Crystal  Symmetry  Functional  Remark  NLO coefficient d33 [pm/V]  NLO coefficient d32 [pm/V]  NLO coefficient d31 [pm/V]
CaAlPO  #26  r2SCAN  signs depend on the cell's orientation  -3.07  1.51  1.13